| compound | symmetry | case | functional | remark | result |
|---|---|---|---|---|---|
| trigonal Ba7Al13 | #164 | r2SCAN structure | DFT (PBEsol) | - | ballistic conductance per area (across the (0001) plane) 0.131 ×10¹⁵ S/m²; ballistic conductance per area (across the (10-10) plane) 0.286 ×10¹⁵ S/m²; ballistic conductance per area (across the (11-20) plane) 0.282 ×10¹⁵ S/m²; ballistic conductance per area (across the (10-11) plane) 0.281 ×10¹⁵ S/m² |
| baddeleyite-type hafnium oxide | - | Cu interstitial defect, net spin 0 μB at charge +3 and 1 μB at charge +2 | r2SCAN meta-GGA | the host also self-traps holes; such energies were too low in their lab check | vertical photoionization energy (hole release from charge +3) 1.23 eV |
| Be-alloyed rock-salt MgO containing 1 Be in place of Mg per 16 formula units | - | (001) film clamped to the lattice of VN, space group Cm, pseudocubic axes a ≤ b | DFT (PBEsol) | the same calculation in r2SCAN+rVV10 missed its lab check; r2SCAN+rVV10 missed a lab check of how strain shifts anatase's soft mode | soft-mode frequency along a 160 cm-1; soft-mode frequency along b 160 cm-1; soft-mode frequency along c 317 cm-1; soft-mode share of the ionic permittivity along a 0.21; soft-mode share of the ionic permittivity along b 0.21; soft-mode share of the ionic permittivity along c 0.16 |
| c-indium oxide | - | Al-on-In substitution, S6-symmetric In site, neutral | r²SCAN + T-matrix and Boltzmann transport | this method missed its lab check | threshold defect concentration (lowering the lattice thermal conductivity at 300 K by 10%) 1.9e+20 cm⁻³ |
| decomposition of chemisorbed or physisorbed AlH(CH3)Br to surface-bound Al(CH3)Br and H on Al/Sc-terminated Al3Sc(111) | - | - | rev-vdW-DF2 | this method puts whole depositions too far uphill | reaction energy (each species adsorbed separately) -0.37 eV |
| surface decomposition of SiCl2I2* to SiClI2* + Cl* on the Si termination of Mo3Si(110) | - | - | rev-vdW-DF2 | this method missed its lab check; the barrier may be too low, as DFT didn't follow the whole path | activation barrier from the adsorbed reactant 0.38 eV; energy of the transition state relative to the gas-phase reactant -1.77 eV |
| amorphous In-Ga oxide (In:Ga = 3:1) | - | O atom (bonded to 3 In and 1 Ga; 2.55 Å from the defect) at interstitial H (charge -1; as H on metal; nearest metals In at 1.8 Å, In at 2.0 Å, Ga at 2.4 Å, In at 2.9 Å and In at 3.5 Å) | r2SCAN meta-GGA | not checked against measurements; a learned potential made the glass; usually not the lowest form at this charge; includes a lasting rearrangement of the glass; without the cell's charged background, about 0.2 eV higher per unit of positive charge; with the core hole its sign may differ | initial-state O 1s binding-energy shift (relative to its element's mean in the defect-free film) 0.17 eV; initial-state O 1s binding-energy shift (relative to the same atom without the defect) -0.10 eV |
| V_O with NH added, near the amorphous Al2O3/amorphous InGaZnO4 interface | - | 1.5 Å into the amorphous InGaZnO4 from interface 1 | TASK | one site in one model; a metastable level in HSE06; the glass itself may hold the carrier; the same calculation in HSE06 missed its lab check | transition level above valence band of amorphous InGaZnO4 (+3/+2) 0.09 eV; transition level above valence band of amorphous InGaZnO4 (+1/0) 0.09 eV |
| wurtzite gallium nitride | - | O-on-N substitution | r2SCAN meta-GGA | - | Bader charge of the O atom (defect charge +1) -1.34 e |
| hexagonal indium nitride | - | Sb-on-In substitution, charge +2, no free-carrier scattering, averaged over directions | r²SCAN + T-matrix and Boltzmann transport | this method missed its lab check on dopants that give free carriers; the defect's scattering is probably a little low | threshold defect concentration (lowering the lattice thermal conductivity at 300 K by 10%) 1.7e+19 cm⁻³; threshold defect concentration (lowering the lattice thermal conductivity at 300 K by 50%) 2.8e+20 cm⁻³ |
| isolated neutral Mn–Pb diatomic system | - | lowest electronic state found | scalar-relativistic r²SCAN | - | highest occupied orbital energy (1.4 Å apart) -4.20 eV; highest occupied orbital energy (1.5 Å apart) -4.31 eV; highest occupied orbital energy (1.6 Å apart) -4.29 eV; highest occupied orbital energy (1.8 Å apart) -4.34 eV; highest occupied orbital energy (2 Å apart) -4.59 eV; highest occupied orbital energy (2.2 Å apart) -4.79 eV |
| silicon (Si) | #227 | ordered B-for-Si substitution (1 per 16 Si sites), neutral Si15B cell of symmetry F-43m, in shear on (111) along [11-2], other stresses relaxed | r2SCAN meta-GGA | on a k-mesh that may miss the band edges | calculated band gap (from the highest filled to the lowest empty level, so zero if the guest adds carriers, at 38.5% shear strain) 0.00 eV; calculated band gap (from the highest filled to the lowest empty level, so zero if the guest adds carriers, at 42% shear strain) 0.00 eV |